[r2SCAN ΔSCF on r2SCAN+rVV10 geometries] bare (010) face of beta-Ga2O3, surface Ga atom (bonded to 5 O; 1.7 Å below the adsorbate-free surface's top heavy atom) beside the adsorbed product of the step Hf(NMe2)4 → Hf(NMe2)3* + NMe2*, θ = 0.73 nm⁻² (remark: its lab check passed, but had no case like this; the surface is metastable, as it has a lower form; its calibration, in a metal, may not carry over; the product may have lower forms): core-level Ga 2p3/2 binding energy (from the vacuum level of the adsorbate-free surface, calibrated to one measured line) = 1123.70 eV